DFT results

- Bi₂Al₄O₉ (Pbam, no. 55), Zr at the Bi position (Zr_{Bi}), 1 of 4 replaced: DD-r2SCANH computed largest gap near E_F 3.305 eV, computed electronic gap between occupied and empty levels 1.509 eV, total spin magnetic moment of the cell 1 Bohr magnetons, highest spin moment of any atom 0.251 Bohr magnetons
- Cd₅ZnSTe₅ (Pmm2, no. 25), neutral vacant Te site (Va_{Te}) (site 2 of 5), pure-element reservoirs, 24-atom supercell: HSE06 (remark: doubtful: it includes the strain energy of another functional's geometry) formation energy E_f 2.90 eV
- Sc₆In₂O (Fm3̄m, no. 225), Si at the In position (Si_{In}), 1 of 8 replaced: r²SCAN substitution energy E_sub 0.07 eV
- BaCaBiBr (R3̄m, no. 166), neutral Ca on the Bi site (Ca_{Bi}), 32 atoms/cell: r²SCAN computed largest gap near E_F 0.537 eV, computed electronic gap between occupied and empty levels 0.537 eV
- EuCrO4 (I41/amd), (110) surface, 5.2 Å film: GGA-PBEsol vacuum work function 4.67 eV
- MgZn₂WN₄ (I4̄2m, no. 121), Sb at the Mg position (Sb_{Mg}), 1 of 5 replaced: DD-RSH-CAM computed electronic gap between occupied and empty levels 1.359 eV, total spin magnetic moment of the cell 1 Bohr magnetons, highest spin moment of any atom 0.172 Bohr magnetons
- CoAu3Al6 (P3m1), Cu substituting for Au (next to 7 Al), 1 in 12: HSE12s density of states within about 0.4 eV of the Fermi energy 0.172 states/eV per atom
- Fe₂Ir₄GaAl (P4/mmm, no. 123), neutral Ir on the Al site (Ir_{Al}), 32 atoms/cell: GGA-PBEsol average outward relaxation of the first-neighbor shell around the defect 0.083 Å, maximum change in position of a host atom 0.096 Å
- RbScO₂, slab cut parallel to the (110) plane, thickness ≈ 10 Å, indices referred to the ordered cell, Cs substituted for the outermost Rb: HSE06 computed min. direct gap 3.768 eV
- Y₄Zn₂Ge₂AsN₇ (Cm, no. 8), two dopants in close proximity: GGA-PBEsol (remark: doubtful: the reference from which the result counts may be unsound) defect–defect interaction energy (negative if attractive) 3.883 eV
- CoPt₂Ni₄ (100) (C2/m, no. 12), 8.4-Å-thick slab: HISS (remark: doubtful: it includes the strain energy of another functional's geometry) γ_surf 1.60 J/m²
- BaSn₂Te₃ (110) (Pmc2₁, no. 26), 12.3-Å-thick slab: PET-MAD-S 1.6 (machine-learned potential) γ_surf 0.34 J/m²
- Cu3SbSe4 (I-42m), V substituting for Sb, 1 in 4: GGA-PBEsol substitution energy E_sub -0.92 eV
- Ga₆Al₂P₃As₅ (Pm, no. 6), neutral Ga on the Al site (Ga_{Al}) (site 1 of 2), 32 atoms/cell: DD-PBE0 computed largest gap near E_F 1.642 eV, computed electronic gap between occupied and empty levels 1.642 eV
- BaAuSn (P63/mmc), Bi substituting for Sn, 1 in 8: HSE06 (remark: doubtful: it includes the strain energy of another functional's geometry) substitution energy E_sub -0.62 eV
- LaHfNO₂ (I2₁2₁2₁, no. 24), neutral vacant Hf site (Va_{Hf}), pure-element reservoirs, 30-atom supercell: r²SCAN formation energy E_f 12.93 eV